Ba3Mn2WO9 [P-3m1], neutral Li interstitial, 30-atom cell, from the pure elements; PBEsol; defect formation energy: 0.66 eV
Cd2ZnS2Se [No. 146], V_S⁰ center (next to 2 Cd and 2 Zn), supercell size: 48 atoms, reference: pure elements; SCAN+rVV10 (remark: doubtful: it includes the strain energy of another functional's geometry); defect formation energy: 2.99 eV
MgRh4Al3 [No. 123], He_i⁰ center, supercell size: 32 atoms, reference: pure elements; PET-OMAD-S (machine-learned potential); defect formation energy: 4.83 eV
HfPdAu2 [Pmmn], neutral Au vacancy, 32-atom cell, from the pure elements; optPBE-vdW (remark: doubtful: it includes the strain energy of another functional's geometry); defect formation energy: 1.38 eV
Zr2Co2Al [No. 127], Al_Zr⁰ center, supercell size: 30 atoms, reference: pure elements; r²SCAN+rVV10 (remark: doubtful: it includes the strain energy of another functional's geometry); defect formation energy: 0.85 eV
ordered HfSe1.5Te0.5 [No. 10], O_i⁰ center, supercell size: 24 atoms, reference: pure elements; MACE-MPA-0+D3(BJ) (machine-learned potential); defect formation energy: -2.52 eV
Ca4Au5In [No. 123], V_In⁰ center, supercell size: 40 atoms, reference: pure elements; MACE-MPA-0 (machine-learned potential); defect formation energy: 0.80 eV
Sc2CuGa2 [No. 127], V_Ga⁰ center, supercell size: 30 atoms, reference: pure elements; SOGGA (remark: doubtful: it includes the strain energy of another functional's geometry); defect formation energy: 2.23 eV
ordered Cd1.5Zn0.5SnO4 [No. 6], Zn_Sn⁰ center (site 2 of 2), supercell size: 28 atoms, reference: pure elements; optB88-vdW (remark: doubtful: it includes the strain energy of another functional's geometry); defect formation energy: 3.35 eV
CdGa2SiO6 [No. 164], V_Cd⁰ center, supercell size: 40 atoms, reference: pure elements; LDA (remark: doubtful: it includes the strain energy of another functional's geometry); defect formation energy: 4.32 eV
ScPd2In2 [No. 164], Sc_In⁰ center, supercell size: 30 atoms, reference: pure elements; PBEsol; defect formation energy: -0.18 eV
Ti4BN2 [No. 63], V_N⁰ center, supercell size: 42 atoms, reference: pure elements; r²SCAN; defect formation energy: 4.43 eV
Zr8Al2C3N3 [No. 164], V_Al⁰ center, supercell size: 48 atoms, reference: pure elements; PBEsol; defect formation energy: 2.97 eV
NiCu3 [No. 12], V_Cu⁰ center (site 2 of 3), 32-atom host supercell, Ni-rich regime; HSE06 (remark: doubtful: it includes the strain energy of another functional's geometry); defect formation energy: 1.26 eV
ordered Hf0.25Ti0.75NiSi [No. 215], V_Ti⁰ center, supercell size: 24 atoms, reference: pure elements; r²SCAN; defect formation energy: 5.25 eV
La2Ni3IrSn4 [No. 115], V_La⁰ center, supercell size: 30 atoms, reference: pure elements; BEEF-vdW (remark: doubtful: it includes the strain energy of another functional's geometry); defect formation energy: 3.79 eV
BaYAgS2Se [No. 63], Ba_i⁰ center, supercell size: 36 atoms, reference: pure elements; r²SCAN (remark: doubtful); defect formation energy: 1.86 eV
RuPt4NiGe4 [No. 38], C_i⁰ center, supercell size: 30 atoms, reference: pure elements; PBEsol; defect formation energy: 1.62 eV
MgZn5S5Se [Pm], neutral S vacancy (site 3 of 5), 24-atom cell, from the pure elements; r²SCAN+D4; defect formation energy: 4.39 eV
Nb2RhAl3 [No. 194], Rh_Al⁰ center, supercell size: 36 atoms, reference: pure elements; PET-MAD-S 1.6 (machine-learned potential); defect formation energy: 0.57 eV
ScIr2Ga4 [R-3m], neutral Ir-on-Ga antisite (10-fold site), 49-atom cell, from the pure elements; HSE06 (remark: doubtful: it includes the strain energy of another functional's geometry); defect formation energy: 0.88 eV
BaNiSe2O8 [R-3], neutral O vacancy (3-fold site), 36-atom cell, from the pure elements; PBEsol; defect formation energy: 0.91 eV
LaTi2Ir2 [No. 139], V_Ir⁰ center, supercell size: 25 atoms, reference: pure elements; r²SCAN; defect formation energy: 4.10 eV
Pb7Se6Te [No. 166], V_Pb⁰ center (site 1 of 4), supercell size: 42 atoms, reference: pure elements; SevenNet-l3i5 (machine-learned potential); defect formation energy: 1.17 eV